Simulation summary

With rev-vdW-DF2//r2SCAN+rVV10, we obtain for the etch step *AlCl2 + Cl2(g) → *AlCl2-Cl + Cl (on 1 Al and 1 N) (Cl2 splitting its Cl-Cl bond; once the site has reacted with 2 Cl2) on clean AlN(101̄0) slab (0.93 nm² surface cell) (remark: not checked against measurements; a barrierless path may exist; a higher saddle may lie on the way; a lower path may exist; other bonds change too; the product is barely a minimum; the product isn't quite the equation's; the saddle covers only a later part of the step; the saddle covers only part of the step) a reverse activation energy of 0.00 eV.
With one-shot HSE06 on r2SCAN+rVV10 orbitals and geometries, we obtain for a free-standing (010) film of 6 cation layers cut from polar orthorhombic (Pca21) ZrO2 (polar axis c, in-plane lattice relaxed, with areas as cut, bare) (remark: this method missed its lab check; the k-mesh can miss a band edge) an ionization energy from the bulk VBM averaged over both surfaces of 8.52 eV.
Calculations on an oxygen divacancy (Vac(O)–Vac(O)) in β-Ga₂O₃ [No. 12] (on O bonded to 3 Ga at 1.87 Å on average and O bonded to 3 Ga at 1.87 Å on average, magnetization 1 μB per cell at charge +1 and 0 μB per cell at charge 0, not the lowest-energy form at charge +1) with HSE06 + one-dimensional multiphonon theory (remark: one charge is never the lowest (negative U); the carrier changes its orbital on the way; other routes probably dominate; such values missed their lab check badly, and real capture can be far faster) yield a direct multiphonon electron capture cross-section at 300 K, charge state +1 of 5.3e-15 cm², a direct multiphonon electron capture cross-section at 150 K, charge state +1 of 2.1e-15 cm², a direct multiphonon electron capture cross-section at 450 K, charge state +1 of 1e-14 cm², an electron capture coefficient Cn at 300 K by direct multiphonon capture, initial charge state +1 of 1.2e-07 cm³/s and an Ea of the electron capture cross section around 300 K, defect initially in charge state +1 of 0.04 eV.
With RPBE, we obtain for a single Rh adatom at an A step (with a square microfacet) of Ir(111) (remark: the same calculation in r2SCAN+rVV10 missed its lab check on metal adatoms) an adatom adsorption energy at the lower step edge, referenced to the isolated atom (negative if bound) of -5.189 eV.